Calculated properties

formula; space group; system; functional; ΔE_sub [eV]
Sr2YAg2 intermetallic; P4/mbm; Cd replacing Ag (Cd_Ag), substituted fraction x = 1/12; PET-OMAD-S (machine-learned potential); -0.01
alpha-Ti3AlC2; -; B replacing C (B_C), substituted fraction x = 1/16; r²SCAN; 1.55